Computed values

## 3R-MoS2 (space group R3m), interstitial Fe
r2SCAN+rVV10 results
Bader charge of the Fe atom (defect charge +2): 1.14 e
Bader charge of the Fe atom (defect charge +1): 0.92 e
Bader charge of the Fe atom (defect charge 0): 0.72 e
Bader charge of the Fe atom (defect charge -1): 0.62 e
Bader charge of the Fe atom (defect charge -2): 0.53 e

## 4H-carborundum, carbon-site iron (Fe_{C}), at the 2a Wyckoff position with 4 Si nearest neighbours, average distance 1.89 Å
DFT (r2SCAN) results
Bader charge of the Fe atom (defect charge +3): 0.06 e
Bader charge of the Fe atom (defect charge +2): -0.56 e
Bader charge of the Fe atom (defect charge +1): -0.85 e
Bader charge of the Fe atom (defect charge 0): -1.23 e
Bader charge of the Fe atom (defect charge -2): -0.93 e

## hafnium zirconate (HfZrO₄) (space group P1̄, #2), iron interstitial defect (Feᵢ), alloy with ordered site occupancies
DFT (r2SCAN) results
Bader charge of the Fe atom (defect charge +4): 1.77 e
Bader charge of the Fe atom (defect charge +3): 1.51 e
Bader charge of the Fe atom (defect charge 0): 0.66 e
Bader charge of the Fe atom (defect charge -1): 0.31 e
Bader charge of the Fe atom (defect charge -2): 0.00 e

## zinc-blende GeSi, germanium-site iron (Fe_{Ge})
DFT (r2SCAN) results
Bader charge of the Fe atom (defect charge 0): -0.30 e
Bader charge of the Fe atom (defect charge -1): -0.28 e
Bader charge of the Fe atom (defect charge -2): -0.22 e

## cubic boron monoarsenide (space group F4̄3m, #216), iron interstitial defect (Feᵢ)
DFT (r2SCAN) results
Bader charge of the Fe atom (defect charge +1): 0.55 e
Bader charge of the Fe atom (defect charge 0): 0.38 e

## α-Ga2O3 (space group R-3c), interstitial Fe
DFT (r2SCAN) results
remark: this charge state isn't settled
Bader charge of the Fe atom (defect charge +5): 1.93 e
Bader charge of the Fe atom (defect charge +2): 1.37 e

## zinc-blende InAs (space group F-43m), Fe on In's site
r2SCAN+rVV10 results
Bader charge of the Fe atom (defect charge 0): 0.86 e

## wurtzite GaN (space group P63mc), Fe on Ga's site
DFT (r2SCAN) results
Bader charge of the Fe atom (defect charge +2): 1.57 e
Bader charge of the Fe atom (defect charge +1): 1.56 e
Bader charge of the Fe atom (defect charge 0): 1.54 e
Bader charge of the Fe atom (defect charge -1): 1.20 e